DFT results

Calculations on Cl6K2Ni (P4/mmm, No. 123) with r²SCAN+rVV10 yield a volume of 31 Å³ per atom.